{"formula": "Co₂PtNi₆", "sg": "C2/m", "xc": "BEEF-vdW", "remark": "doubtful: it includes the strain energy of another functional's geometry", "enthalpy of formation [eV/atom]": 0.0}
{"formula": "ordered Zn₀.₇₅Cd₀.₂₅Se", "sg": "Amm2", "xc": "GGA-PBEsol", "enthalpy of formation [eV/atom]": -0.6}
{"formula": "ordered Ba₀.₅Sr₀.₅Ir", "sg": "Pmc2₁", "xc": "optB88-vdW", "remark": "doubtful: it includes the strain energy of another functional's geometry", "enthalpy of formation [eV/atom]": -0.3}
{"formula": "Ni₃Sb₂As₂", "sg": "P2₁/c", "xc": "r²SCAN", "enthalpy of formation [eV/atom]": -0.2}
{"formula": "Cr₂Pd₆Ni", "sg": "Fmmm", "xc": "PET-OMat-S (machine-learned potential)", "remark": "not the ground state", "enthalpy of formation [eV/atom]": -0.1}
{"formula": "ordered CaZnSi₀.₅Ge₀.₅", "sg": "P6̄m2", "xc": "PET-OMAD-S (machine-learned potential)", "enthalpy of formation [eV/atom]": -0.5}
{"formula": "IrRh₂Co₄Ni", "sg": "I4/mmm", "xc": "MACE-MPA-0 (machine-learned potential)", "enthalpy of formation [eV/atom]": 0.0}
{"formula": "Co₄Ni₅Cu", "sg": "Cm", "xc": "GGA-PBEsol", "enthalpy of formation [eV/atom]": 0.0}
{"formula": "Ca₆Ir₆AlGa₂", "sg": "Immm", "xc": "r²SCAN", "enthalpy of formation [eV/atom]": -0.7}
{"formula": "TaWS3Se", "sg": "Pm", "xc": "r2SCAN+D3(BJ)", "enthalpy of formation [eV/atom]": -1.0}
{"formula": "SmSeO3Cl", "sg": "Pnma", "xc": "MACE-MPA-0 (machine-learned potential)", "enthalpy of formation [eV/atom]": -2.2}
{"formula": "ordered RhCoHgAl₀.₂₅Ga₀.₇₅", "sg": "P4̄3m", "xc": "GGA-PBEsol", "enthalpy of formation [eV/atom]": -0.1}
{"formula": "VAgAl₂", "sg": "P4/mmm", "xc": "r²SCAN", "enthalpy of formation [eV/atom]": -0.2}
{"formula": "CrIr₂Zn", "sg": "P4/mmm", "xc": "HSE", "remark": "doubtful: it includes the strain energy of another functional's geometry", "enthalpy of formation [eV/atom]": 0.0}
{"formula": "InGeS₃", "sg": "P3̄1m", "case": "two-dimensional structure, 1L nanosheet", "xc": "r2SCAN+D3(BJ)-ATM", "enthalpy of formation [eV/atom]": -0.6}
{"formula": "HfPdSi", "sg": "Pnma", "xc": "optB86b-vdW", "remark": "doubtful: it includes the strain energy of another functional's geometry", "enthalpy of formation [eV/atom]": -1.0}
{"formula": "ScPd₆Ge₂", "sg": "P6̄2m", "xc": "r²SCAN", "enthalpy of formation [eV/atom]": -0.6}
{"formula": "TaMoTe₄", "sg": "Pmn2₁", "xc": "HSE06+D3(BJ)", "remark": "doubtful: it includes the strain energy of another functional's geometry", "enthalpy of formation [eV/atom]": -0.4}
{"formula": "Al₃B₃N₃Sb₂P", "sg": "P31m", "xc": "GGA-PBEsol", "enthalpy of formation [eV/atom]": -0.4}
{"formula": "Ca₂MgNi₂O₆", "sg": "Amm2", "xc": "GGA-PBEsol", "enthalpy of formation [eV/atom]": -1.9}
{"formula": "TiMnSe₄", "sg": "C2/m", "case": "two-dimensional structure, 1L nanosheet", "xc": "vdW-DF2", "remark": "doubtful: it includes the strain energy of another functional's geometry", "enthalpy of formation [eV/atom]": -0.7}
{"formula": "Li₃AcBi₂", "sg": "P3̄m1", "xc": "optPBE-vdW", "remark": "doubtful: it includes the strain energy of another functional's geometry", "enthalpy of formation [eV/atom]": -0.8}
{"formula": "Y2RuF2", "sg": "I4/mmm", "xc": "PET-MAD-S 1.6 (machine-learned potential)", "enthalpy of formation [eV/atom]": -2.5}
{"formula": "MnFe₂Co₂", "sg": "P1̄", "xc": "r²SCAN", "remark": "doubtful: it includes the strain energy of another functional's geometry", "enthalpy of formation [eV/atom]": -0.1}
{"formula": "Ta₂MnFe₇Cd₂", "sg": "Pm", "xc": "HSE", "remark": "doubtful: it includes the strain energy of another functional's geometry", "enthalpy of formation [eV/atom]": 0.3}
{"formula": "PdAu₂Sn₂", "sg": "C2/c", "xc": "r²SCAN", "enthalpy of formation [eV/atom]": -0.2}
{"formula": "Ca₂Pt₂Cd", "sg": "Immm", "xc": "PET-OMat-S (machine-learned potential)", "enthalpy of formation [eV/atom]": -0.8}
{"formula": "MgCoZn12", "sg": "C2/m", "xc": "SevenNet-l3i5 (machine-learned potential)", "enthalpy of formation [eV/atom]": -0.1}
{"formula": "Ba₂InSnAs", "sg": "P2₁/m", "xc": "MACE-MPA-0 (machine-learned potential)", "enthalpy of formation [eV/atom]": -0.7}
{"formula": "Sr₃Al₂SnO₉", "sg": "P3̄m1", "xc": "r²SCAN", "enthalpy of formation [eV/atom]": -2.8}
{"formula": "HfTaSe", "sg": "P4/nmm", "xc": "rev-vdW-DF2", "remark": "doubtful: it includes the strain energy of another functional's geometry", "enthalpy of formation [eV/atom]": -0.8}
{"formula": "MgHf2Ir3", "sg": "P4/mmm", "xc": "mBEEF", "remark": "doubtful: it includes the strain energy of another functional's geometry", "enthalpy of formation [eV/atom]": -0.9}